1. Na2BeGeSe2S2 (space group C2): LDA energy relative to the composition-weighted average of Na2BeGeSe4 and Na2BeGeS4 in their I-4 forms 3.056 meV atom⁻¹